DFT results

Calculations on a B atom (in BCl2; bonded to 2 Cl, and to 2 Al of the surface) of the adsorbed product of the step BCl3 → BCl2* + Cl* on bare Al(111) slab (coverage 0.91 per nm²) with r2SCAN ΔSCF on r2SCAN+rVV10 geometries (remark: not checked against measurements; the product may have lower forms) yield a core-level B 1s binding-energy shift (relative to B bonded to 3 Cl in gaseous BCl3, after adding the adsorbate-free surface's work function) of -6.41 eV, an initial-state part of the B 1s shift (relative to B bonded to 3 Cl in gaseous BCl3, after adding the adsorbate-free surface's work function) of -2.32 eV and a final-state (screening) part of the B 1s shift (relative to B bonded to 3 Cl in gaseous BCl3, after adding the adsorbate-free surface's work function) of -4.09 eV. Calculations on CH2CH2OH adsorbed on Mo(110) precovered with 1.7 C6H6 per nm² (1.75 nm² cell) with RPBE//rev-vdW-DF2 (remark: the same calculation in rev-vdW-DF2 missed its lab check on clean surfaces) yield a formation energy (against CH4(g), H2O(g) and H2(g)) of 2.46 eV.